Hf0.25Zr0.75O2:Ti (3.12 cat%) in the monoclinic P21/c phase, stress-free, Zr24Hf7TiO64 SQS supercell, one configuration by r2SCAN+rVV10 (remark: not checked against measurements) => Hill bulk modulus 172 GPa, Hill shear modulus 94 GPa
Pca2₁ Hf0.5Zr0.5O2 with Ca on 3.12% and W on 3.12% of the cation sites, stress-free, Hf15Zr15CaWO64 SQS supercell, one configuration by HSE (remark: not checked against measurements) => Hill bulk modulus 191 GPa, Hill shear modulus 106 GPa